DFT results

* tungsten trioxide (P2₁/c), substitutional platinum impurity at the tungsten site (Pt_W): r2SCAN meta-GGA (remark: the spin is unsure; this charge state isn't settled) local magnetic moment on the Pt atom in charge state +4, within its PAW sphere 0.61 Bohr magnetons, local magnetic moment on the Pt atom in charge state +1, within its PAW sphere 0.72 Bohr magnetons, local magnetic moment on the Pt atom in charge state 0, within its PAW sphere 0.58 Bohr magnetons, local magnetic moment on the Pt atom in charge state -1, within its PAW sphere 0.20 Bohr magnetons